Calculated properties

- decomposition of chemisorbed or physisorbed HCN to surface-bound CH and N on Co/Si-terminated CoSi(100): harmonic transition-state theory on r2SCAN+rVV10//rev-vdW-DF2 (remark: the same calculation in rev-vdW-DF2 missed its lab check on barriers; the slab's lower magnetic state isn't used) log10 of the forward rate constant in s⁻¹ (200 °C) -0.8, log10 of the forward rate constant in s⁻¹ (300 °C) 1.5, log10 of the forward rate constant in s⁻¹ (400 °C) 3.2, log10 of the reaction probability per collision from the gas (300 °C) -2.4